Computed values

r²SCAN+rVV10 run on Cs2Au2SnS4 (Fddd) (remark: without LO-TO splitting) finished: top optical phonon = 348 cm-1
DFT (r2SCAN) run on Fr2RbGdF6 (Fm-3m) (remark: has imaginary modes; without LO-TO splitting) finished: top optical phonon = 482 cm-1